DFT results

r²SCAN+rVV10 run on La₆Bi₃SbAs₂ (C2/m) finished: C46 = -9.1 GPa
r²SCAN+rVV10 run on PTeS₃ (P2₁/c) finished: C46 = -9.6 GPa
r²SCAN+U run on KMnCl₃·2H₂O (P1̄) finished: C11 = 48.5 GPa, C12 = 10.9 GPa, C13 = 17.6 GPa, C22 = 27.2 GPa, C23 = 9.6 GPa, C33 = 38.3 GPa
r²SCAN+U run on RbWF₆ (P1̄) finished: C24 = -3.0 GPa, C25 = 1.9 GPa, C26 = -2.8 GPa, C34 = -1.2 GPa, C35 = -0.8 GPa, C36 = 2.4 GPa
r2SCAN run on La₃CuAu₃ (Imm2) finished: C11 = 82.7 GPa, C12 = 59.1 GPa, C13 = 51.3 GPa, C22 = 102 GPa, C23 = 70.2 GPa, C33 = 89.6 GPa
r2SCAN run on Ti₂ZnIn (P4/mmm) finished: C11 = 216 GPa, C12 = 42.3 GPa, C13 = 68.7 GPa, C33 = 168 GPa, C44 = 85.4 GPa, C66 = 40.9 GPa
r2SCAN run on ScCo2Zn (Cmcm) finished: C11 = 216 GPa, C12 = 60.0 GPa, C13 = 65.5 GPa, C22 = 159 GPa, C23 = 75.7 GPa, C33 = 246 GPa
r²SCAN+rVV10 run on PbS (P6₃/mmc) finished: C11 = 78.8 GPa, C12 = 41.3 GPa, C13 = 45.9 GPa, C33 = 118 GPa, C44 = 40.3 GPa
r2SCAN run on Mg₄Pt₂Zn (R3̄m) finished: C11 = 136 GPa, C12 = 83.6 GPa, C13 = 53.2 GPa, C33 = 131 GPa, C44 = 23.7 GPa, C14 = -11.7 GPa
r2SCAN run on Fe₃Co₂Pt₄ (C2/m) finished: C44 = 135 GPa, C55 = 63.4 GPa, C66 = 112 GPa, C15 = 20.1 GPa, C25 = 8.1 GPa, C35 = -23.5 GPa
r2SCAN run on MoFeRhPt (I4̄m2) finished: C11 = 339 GPa, C12 = 216 GPa, C13 = 185 GPa, C33 = 415 GPa, C44 = 153 GPa, C66 = 217 GPa
r2SCAN run on La₂Zr₂O₅S₂ (I4/mmm) finished: C11 = 228 GPa, C12 = 74.4 GPa, C13 = 91.1 GPa, C33 = 183 GPa, C44 = 34.8 GPa, C66 = 85.9 GPa
r²SCAN+rVV10 run on Ba₄WN₄Cl₂ (P2₁/m) finished: C11 = 93.7 GPa, C12 = 24.4 GPa, C13 = 24.2 GPa, C22 = 99.1 GPa, C23 = 12.2 GPa, C33 = 45.4 GPa
r²SCAN+U run on KTiF4 (Pnma) finished: C44 = 17.0 GPa, C55 = 9.2 GPa, C66 = 23.8 GPa
r2SCAN run on Sc6Zn2CN (Fm-3m) finished: C11 = 168 GPa, C12 = 75.4 GPa, C44 = 79.2 GPa
r2SCAN run on Ca₂Pd₃Bi₂ (C2/m) finished: C11 = 82.5 GPa, C12 = 65.0 GPa, C13 = 46.4 GPa, C22 = 94.0 GPa, C23 = 57.9 GPa, C33 = 124 GPa